Relaxed structures from a DFT study of dicobalt hexacarbonyl tert-butylacetylene adsorbed on Si(100)-(2×1), with one OH and one H on each dimer, and every OH on the same side of the row

They can include metastable forms and reference structures, such as a clean host or a free molecule. Learned potentials proposed many of the starting structures, and made any amorphous part.

A slab (C12Co2H58O14Si112), relaxed in r2SCAN+rVV10 with the first 64 atoms held:
198
Lattice="15.3747 0 0 0 15.3747 0 0 0 35" pbc="T T F"
H 1.139 0 5.006
H 2.704 0 5.006
H 4.983 0 5.006
H 6.548 0 5.006
H 8.827 0 5.006
H 10.392 0 5.006
H 12.671 0 5.006
H 14.235 0 5.006
H 1.137 3.844 5
H 2.707 3.844 5
H 4.98 3.844 5
H 6.551 3.844 5
H 8.824 3.844 5
H 10.395 3.844 5
H 12.668 3.844 5
H 14.238 3.844 5
H 1.139 7.687 5.006
H 2.704 7.687 5.006
H 4.983 7.687 5.006
H 6.548 7.687 5.006
H 8.827 7.687 5.006
H 10.392 7.687 5.006
H 12.671 7.687 5.006
H 14.235 7.687 5.006
H 1.137 11.531 5
H 2.707 11.531 5
H 4.98 11.531 5
H 6.551 11.531 5
H 8.824 11.531 5
H 10.395 11.531 5
H 12.668 11.531 5
H 14.238 11.531 5
Si 0 0 5.928
Si 3.844 0 5.928
Si 7.687 0 5.928
Si 11.531 0 5.928
Si 0 3.844 5.928
Si 3.844 3.844 5.928
Si 7.687 3.844 5.928
Si 11.531 3.844 5.928
Si 0 7.687 5.928
Si 3.844 7.687 5.928
Si 7.687 7.687 5.928
Si 11.531 7.687 5.928
Si 0 11.531 5.928
Si 3.844 11.531 5.928
Si 7.687 11.531 5.928
Si 11.531 11.531 5.928
Si 0 1.922 7.287
Si 3.844 1.922 7.287
Si 7.687 1.922 7.287
Si 11.531 1.922 7.287
Si 0 5.766 7.287
Si 3.844 5.766 7.287
Si 7.687 5.766 7.287
Si 11.531 5.766 7.287
Si 0 9.609 7.287
Si 3.844 9.609 7.287
Si 7.687 9.609 7.287
Si 11.531 9.609 7.287
Si 0 13.453 7.287
Si 3.844 13.453 7.287
Si 7.687 13.453 7.287
Si 11.531 13.453 7.287
Si 1.925 1.956 8.646
Si 5.763 1.955 8.646
Si 9.611 1.956 8.644
Si 13.45 1.956 8.642
Si 1.929 5.737 8.647
Si 5.759 5.735 8.646
Si 9.614 5.733 8.643
Si 13.447 5.736 8.643
Si 1.924 9.64 8.645
Si 5.764 9.641 8.645
Si 9.611 9.639 8.642
Si 13.451 9.64 8.643
Si 1.929 13.424 8.645
Si 5.758 13.425 8.647
Si 9.615 13.423 8.642
Si 13.447 13.421 8.641
Si 1.935 0.003 9.925
Si 5.751 0.004 9.928
Si 9.621 0.003 9.92
Si 13.435 0.001 9.915
Si 1.933 7.69 9.929
Si 5.752 7.689 9.925
Si 9.619 7.685 9.92
Si 13.443 7.688 9.923
Si 1.933 3.845 10.085
Si 5.759 3.844 10.086
Si 9.615 3.844 10.084
Si 13.445 3.846 10.079
Si 1.93 11.53 10.079
Si 5.758 11.532 10.081
Si 9.619 11.53 10.074
Si 13.447 11.53 10.078
Si 7.687 7.65 11.216
Si 15.373 7.658 11.224
Si 7.69 15.347 11.215
Si 15.367 15.344 11.205
Si 3.841 0.013 11.281
Si 11.53 0.003 11.266
Si 3.844 7.697 11.275
Si 11.53 7.688 11.262
Si -0.001 3.845 11.46
Si 3.848 3.837 11.506
Si 7.687 3.84 11.471
Si 11.532 3.837 11.495
Si 0.001 11.524 11.46
Si 3.842 11.521 11.496
Si 7.692 11.523 11.454
Si 11.532 11.526 11.489
Si 7.68 1.801 12.678
Si 15.357 1.803 12.653
Si -0.001 5.852 12.73
Si 3.85 5.866 12.747
Si 7.686 5.854 12.732
Si 11.534 5.861 12.739
Si 7.684 9.488 12.66
Si 15.366 9.493 12.679
Si 3.844 13.544 12.741
Si 7.699 13.535 12.707
Si 11.533 13.547 12.739
Si 15.365 13.54 12.708
Si 3.841 1.832 12.802
Si 11.526 1.826 12.773
Si 3.84 9.519 12.789
Si 11.528 9.514 12.762
Si 1.851 1.219 13.942
Si 9.564 1.201 13.945
Si 13.481 1.212 13.95
Si 1.918 6.471 13.946
Si 9.607 6.475 13.943
Si 13.458 6.478 13.947
Si 9.566 8.896 13.934
Si 5.788 14.149 13.923
Si 1.902 14.172 13.921
Si 9.605 14.153 13.945
Si 13.46 14.163 13.942
Si 5.802 1.196 13.97
Si 5.774 6.485 13.956
Si 1.87 8.891 13.954
Si 5.806 8.911 13.956
Si 13.473 8.902 13.952
H 9.599 5.966 15.348
H 13.465 5.958 15.349
H 5.839 13.601 15.309
H 9.588 13.631 15.345
H 13.481 13.639 15.343
H 1.852 13.652 15.321
O 1.541 1.857 15.449
H 1.906 5.959 15.351
H 5.784 5.962 15.356
O 5.883 1.791 15.521
O 9.329 1.849 15.466
O 13.535 1.851 15.483
O 1.616 9.521 15.477
O 9.326 9.55 15.45
O 5.905 9.573 15.48
O 13.49 9.552 15.484
H 14.428 1.969 15.829
H 6.812 9.712 15.784
H 6.783 1.903 15.853
H 14.37 9.635 15.871
H 10.078 9.58 16.048
H 2.24 1.824 16.111
H 10.053 1.766 16.093
H 2.28 9.328 16.149
H 3.851 13.002 16.183
H 1.124 11.971 17.037
C 3.921 13.037 17.258
O 7.434 11.527 17.393
H 1.189 14.546 17.426
O 7.384 14.865 17.492
O 3.476 1.385 17.591
O 3.628 9.341 17.701
C 3.951 0.404 17.949
C 6.397 11.657 17.855
C 6.338 14.63 17.886
C 4.083 10.338 18.041
C 1.044 11.859 18.12
H 1.458 10.889 18.399
H 15.361 11.864 18.392
C 3.191 13.032 18.381
Co 4.764 11.858 18.546
C 1.097 14.333 18.493
Co 4.694 14.307 18.508
H 0.034 14.283 18.74
C 1.768 12.999 18.856
H 1.538 15.157 19.055
C 4.904 11.612 20.307
C 4.759 14.618 20.263
C 1.681 12.777 20.364
H 2.106 11.811 20.642
H 0.637 12.793 20.684
H 2.214 13.557 20.91
O 4.988 11.455 21.436
O 4.789 14.821 21.387

A slab (C12Co2H58O14Si112), relaxed in r2SCAN+rVV10 with the first 64 atoms held:
198
Lattice="15.3747 0 0 0 15.3747 0 0 0 35" pbc="T T F"
H 1.139 0 5.006
H 2.704 0 5.006
H 4.983 0 5.006
H 6.548 0 5.006
H 8.827 0 5.006
H 10.392 0 5.006
H 12.671 0 5.006
H 14.235 0 5.006
H 1.137 3.844 5
H 2.707 3.844 5
H 4.98 3.844 5
H 6.551 3.844 5
H 8.824 3.844 5
H 10.395 3.844 5
H 12.668 3.844 5
H 14.238 3.844 5
H 1.139 7.687 5.006
H 2.704 7.687 5.006
H 4.983 7.687 5.006
H 6.548 7.687 5.006
H 8.827 7.687 5.006
H 10.392 7.687 5.006
H 12.671 7.687 5.006
H 14.235 7.687 5.006
H 1.137 11.531 5
H 2.707 11.531 5
H 4.98 11.531 5
H 6.551 11.531 5
H 8.824 11.531 5
H 10.395 11.531 5
H 12.668 11.531 5
H 14.238 11.531 5
Si 0 0 5.928
Si 3.844 0 5.928
Si 7.687 0 5.928
Si 11.531 0 5.928
Si 0 3.844 5.928
Si 3.844 3.844 5.928
Si 7.687 3.844 5.928
Si 11.531 3.844 5.928
Si 0 7.687 5.928
Si 3.844 7.687 5.928
Si 7.687 7.687 5.928
Si 11.531 7.687 5.928
Si 0 11.531 5.928
Si 3.844 11.531 5.928
Si 7.687 11.531 5.928
Si 11.531 11.531 5.928
Si 0 1.922 7.287
Si 3.844 1.922 7.287
Si 7.687 1.922 7.287
Si 11.531 1.922 7.287
Si 0 5.766 7.287
Si 3.844 5.766 7.287
Si 7.687 5.766 7.287
Si 11.531 5.766 7.287
Si 0 9.609 7.287
Si 3.844 9.609 7.287
Si 7.687 9.609 7.287
Si 11.531 9.609 7.287
Si 0 13.453 7.287
Si 3.844 13.453 7.287
Si 7.687 13.453 7.287
Si 11.531 13.453 7.287
Si 1.92 1.953 8.644
Si 5.767 1.954 8.646
Si 9.607 1.954 8.644
Si 13.454 1.954 8.644
Si 1.919 5.734 8.641
Si 5.769 5.736 8.644
Si 9.606 5.74 8.646
Si 13.455 5.738 8.643
Si 1.921 9.642 8.644
Si 5.766 9.644 8.645
Si 9.608 9.642 8.646
Si 13.453 9.641 8.646
Si 1.917 13.423 8.644
Si 5.771 13.426 8.647
Si 9.603 13.418 8.644
Si 13.458 13.418 8.642
Si 1.909 0.001 9.923
Si 5.777 0.005 9.931
Si 9.593 -0.002 9.919
Si 1.915 7.687 9.918
Si 5.766 7.689 9.921
Si 9.605 7.692 9.931
Si 13.451 7.689 9.926
Si 13.466 15.371 9.916
Si 1.915 3.844 10.078
Si 5.772 3.844 10.081
Si 9.602 3.847 10.077
Si 13.46 3.846 10.076
Si 1.92 11.533 10.08
Si 5.77 11.534 10.083
Si 9.607 11.53 10.086
Si 13.454 11.53 10.084
Si 3.838 7.667 11.229
Si 11.529 7.675 11.248
Si 15.373 7.676 11.247
Si 3.84 15.345 11.222
Si 11.53 15.329 11.201
Si 7.69 0.009 11.277
Si 15.372 0.002 11.267
Si 7.681 7.688 11.253
Si 0 3.837 11.49
Si 3.842 3.843 11.461
Si 7.689 3.836 11.494
Si 11.532 3.848 11.456
Si 0.001 11.528 11.485
Si 3.844 11.528 11.473
Si 7.687 11.528 11.491
Si 11.532 11.517 11.482
Si 11.529 1.797 12.632
Si 3.832 1.808 12.67
Si -0.001 5.858 12.736
Si 3.838 5.853 12.722
Si 7.684 5.862 12.732
Si 11.532 5.852 12.733
Si 3.832 9.497 12.698
Si 7.672 9.509 12.749
Si 11.524 9.499 12.735
Si 15.37 9.503 12.73
Si 0.004 13.547 12.742
Si 3.842 13.543 12.731
Si 7.69 13.55 12.746
Si 11.532 13.538 12.724
Si 7.692 1.835 12.791
Si 15.37 1.829 12.771
Si 5.713 1.214 13.94
Si 9.667 1.209 13.941
Si 13.396 1.207 13.922
Si 1.924 6.474 13.944
Si 5.756 6.47 13.934
Si 9.609 6.478 13.938
Si 13.451 6.471 13.948
Si 1.921 8.897 13.943
Si 5.762 14.166 13.947
Si 9.619 14.164 13.947
Si 13.449 14.162 13.941
Si 1.945 1.22 13.957
Si 5.726 8.895 13.951
Si 9.595 8.903 13.967
Si 13.445 8.895 13.958
Si 1.927 14.169 13.951
H 5.738 5.931 15.328
H 9.611 5.94 15.332
H 1.932 5.955 15.345
H 13.434 13.658 15.348
O 13.087 1.863 15.428
H 13.447 5.949 15.35
H 1.934 13.647 15.351
H 5.752 13.661 15.355
H 9.632 13.655 15.353
O 1.968 1.871 15.485
O 5.45 1.868 15.453
O 9.822 1.853 15.476
O 1.864 9.547 15.476
O 5.537 9.54 15.473
O 13.364 9.534 15.491
O 9.491 9.552 15.488
H 10.747 1.966 15.737
H 2.848 2.02 15.851
H 2.716 9.636 15.915
H 14.197 9.59 15.969
H 6.124 1.719 16.124
H 13.801 1.906 16.07
H 10.195 9.329 16.105
H 6.262 9.376 16.085
H 8.663 3.935 16.271
O 7.357 7.756 17.077
H 7.73 1.258 17.211
C 8.584 4.129 17.329
C 7.357 6.742 17.608
O 10.598 7.549 17.622
O 4.789 4.157 17.655
O 12.188 3.482 17.82
C 5.819 4.55 17.957
C 10.278 6.518 18.002
H 10.029 1.355 18.146
C 11.245 4.044 18.142
C 7.291 1.354 18.208
H 6.315 1.844 18.152
Co 7.383 5.173 18.443
C 8.435 3.51 18.507
H 7.137 0.351 18.611
Co 9.809 4.917 18.624
C 9.599 1.421 19.146
C 8.247 2.148 19.112
H 9.455 0.407 19.524
H 10.302 1.935 19.803
C 7.062 5.511 20.162
C 10.029 4.989 20.393
C 7.673 2.236 20.525
H 6.681 2.69 20.517
H 7.589 1.237 20.958
H 8.317 2.833 21.174
O 6.87 5.728 21.267
O 10.176 5.009 21.526
